{"compound": "AsB5Bi2P2", "space_group": "No. 5", "method": "HLE17", "remark": "doubtful", "electron effective mass [m_e]": 0.32}
{"compound": "LuN4Sc3", "space_group": "No. 187", "method": "DFT (PBEsol)", "formation energy [eV/atom]": -1.90}
{"compound": "IrNbSn", "space_group": "No. 216", "method": "WC", "electron effective mass [m_e]": 0.22}
{"compound": "L12 Rh3V", "system": "+2.4% uniaxial strain along [001]", "method": "hybrid DFT (HSE06)", "density of states within about 0.2 eV of the Fermi level [states/eV per atom]": 0.387, "mean Fermi velocity [10⁵ m/s]": 6.472, "energy relative to the unstrained cell [meV/atom]": 7.740, "uniaxial stress, positive in tension [GPa]": 8.064}
{"compound": "ordered InTe0.5S0.5", "space_group": "No. 31", "method": "DFT (PBEsol)", "remark": "doubtful: the k-points may have missed a band edge, or a crossing of bands", "calculated band gap [eV]": 0.68}
{"compound": "As3In4N", "space_group": "No. 38", "method": "SevenNet-0 (machine-learned potential)", "volume [Å³/atom]": 26.2}
{"compound": "Cu2CdSiSeTe3", "space_group": "Cm", "system": "-1% uniaxial strain along [100]", "method": "DFT (PBEsol)", "energy relative to the unstrained cell [meV/atom]": 0.518, "uniaxial stress, positive in tension [GPa]": -0.641}
{"compound": "AlIn2MgSr2", "space_group": "No. 8", "method": "DFT (PBEsol)", "volume [Å³/atom]": 28.0}
{"compound": "AsBaPd", "space_group": "No. 187", "method": "DFT (r2SCAN)", "resistivity times mean free path, ρλ (in the basal plane) [10⁻¹⁶ Ω m²]": 12.87, "resistivity times mean free path, ρλ (along c) [10⁻¹⁶ Ω m²]": 103.8}
{"compound": "Rb2LiSb", "space_group": "F-43m", "method": "optB88-vdW", "remark": "without LO-TO splitting", "highest zone-center phonon [cm-1]": 170}
{"compound": "Pd2Co5NiGe4", "space_group": "Fmm2", "method": "DFT (r2SCAN)", "remark": "doubtful; without LO-TO splitting", "highest zone-center phonon [cm-1]": 328}
{"compound": "NbRh5", "space_group": "Cmmm", "system": "+2.4% biaxial strain in the (001) plane", "method": "DFT (r2SCAN)", "remark": "without LO-TO splitting", "highest zone-center phonon [cm-1]": 234}
{"compound": "Al2CaS4", "space_group": "No. 66", "method": "PET-OMat-S (machine-learned potential)", "lowest optical phonon at the zone centre (negative if imaginary) [cm⁻¹]": 62.39, "mean lattice thermal conductivity at 300 K [W/(m K)]": 2.655, "mean lattice thermal conductivity at 300 K with a single isotope of each element [W/(m K)]": 2.674}
{"compound": "CsK2BiF6", "space_group": "R3", "method": "PET-MAD-S 1.6 (machine-learned potential)", "formation energy [eV/atom]": -2.86}
{"compound": "Hg2Mg3S6Zn", "space_group": "No. 156", "method": "PET-OMAD-S (machine-learned potential)", "formation energy [eV/atom]": -0.90}
{"compound": "AlBeCuSe3", "space_group": "No. 8", "method": "DFT (PBEsol)", "electron effective mass [m_e]": 0.16}
{"compound": "As2CaCo2", "space_group": "No. 164", "method": "hybrid DFT (HSE06)", "volume [Å³/atom]": 17.2}
{"compound": "GaN2Y", "space_group": "No. 156", "method": "DFT (PBEsol)", "remark": "doubtful", "hole mass (harmonic mean over directions) [m_e]": 1.643}
{"compound": "GeMgO4Sn2", "space_group": "No. 107", "method": "r2SCAN+rVV10", "density [g/cm³]": 5.235, "mean distance to the nearest neighbour [Å]": 2.059, "lattice constant a [Å]": 5.262, "lattice constant c [Å]": 9.126, "mean distance from Sn to its 4 nearest neighbours [Å]": 2.185, "mean distance from Ge to its 4 nearest neighbours [Å]": 2.047}
{"compound": "BiFO3S", "space_group": "No. 11", "method": "DFT (PBEsol)", "lattice constant a [Å]": 4.553, "lattice constant b [Å]": 7.100, "lattice constant c [Å]": 6.504, "density [g/cm³]": 4.893, "mean distance to the nearest neighbour [Å]": 1.769, "β of the conventional cell [°]": 95.93}
{"compound": "AgCl6IrTl2", "space_group": "No. 164", "system": "on the lattice of Cs2AgIrCl6", "method": "M06-HF", "calculated band gap [eV]": 8.97}
{"compound": "CILaN2", "space_group": "No. 11", "method": "DFT (PBEsol)", "remark": "doubtful: two programs disagree under PBEsol", "electron effective mass [m_e]": 1.41}
{"compound": "B3InP2Sb2", "space_group": "No. 115", "method": "DFT (PBEsol)", "remark": "without LO-TO splitting", "highest zone-center phonon [cm-1]": 630}
{"compound": "Mg4STe3", "space_group": "Cm", "system": "-2% biaxial strain in the (001) plane", "method": "rMS-RPBEl", "energy relative to the unstrained cell [meV/atom]": 4.101, "mean in-plane stress, positive in tension [GPa]": -1.037}
{"compound": "AgRhS2", "space_group": "No. 166", "method": "evGW@r2SCAN", "calculated band gap [eV]": 1.42}
{"compound": "Al4CdSb4Te", "space_group": "No. 160", "method": "DFT (LDA)", "hole mass (harmonic mean over directions) [m_e]": 0.195}
{"compound": "GaInPSb", "space_group": "No. 25", "system": "+2% biaxial strain in the (100) plane", "method": "mBJ", "remark": "doubtful: so small a gap may close between the k-points", "calculated band gap [eV]": 0.10}
{"compound": "CGaY3", "space_group": "No. 221", "method": "DFT (r2SCAN)", "remark": "doubtful: differences from other cells or methods may come from unequal k-meshes, smearings or other settings", "lowest optical phonon at the zone centre (negative if imaginary) [cm⁻¹]": 90.35}
{"compound": "BiCa2Sb2", "space_group": "No. 71", "method": "HISS", "remark": "without LO-TO splitting", "highest zone-center phonon [cm-1]": 183}
{"compound": "AsB3PSb", "space_group": "No. 156", "system": "-0.8% uniaxial strain along [0001]", "method": "sX-LDA", "calculated band gap [eV]": 0.79}
{"compound": "Hg2GeSiAs4", "space_group": "I-4", "method": "rev-vdW-DF2", "calculated band gap [eV]": 0.00}
{"compound": "NOClF4", "space_group": "I4cm", "system": "at 1.5 GPa", "method": "rVV10", "lowest optical phonon at the zone centre (negative if imaginary) [cm⁻¹]": 59.34}